CaMo2O4 in Pmmn by HSE -> theoretical band gap 2.8 eV
La3AlCrSe7 in P1, no. 1 by HSE -> theoretical band gap 1.8 eV
BaP3NO11 in P21/c, no. 14 by HSE -> theoretical band gap 5.0 eV
K2NiTeO6 in R3, no. 146 by HSE -> theoretical band gap 3.1 eV
C8H10N4O5 in P-1, no. 2 by HSE -> theoretical band gap 4.1 eV
C10H8F3NO3S in P21, no. 4 by HSE -> theoretical band gap 5.3 eV
Y2CuTe4 in Fd-3m, no. 227 by HSE -> theoretical band gap 0.0 eV
Mg2FeNb2O8 in C2/c, no. 15 by HSE -> theoretical band gap 2.7 eV
LaPt2O4 in I41/a, no. 88 by r²SCAN -> theoretical band gap 0.0 eV
Fe3Sb(PO4)4 in Pm, no. 6 by HSE -> theoretical band gap 0.2 eV
RbAsClF3 in P-1, no. 2 by HSE -> theoretical band gap 5.8 eV
Gd2Cu2In in P4/mbm, no. 127 by r²SCAN -> theoretical band gap 0.0 eV
Bi3Pt3O11 in Pn-3 by HSE -> theoretical band gap 0.0 eV
P4S10 in P-1 by HSE -> theoretical band gap 3.4 eV
GdTeBr in Pmmn, no. 59 by HSE -> theoretical band gap 2.1 eV
CaMg3SiN4 in I41/a, no. 88 by r²SCAN -> theoretical band gap 3.1 eV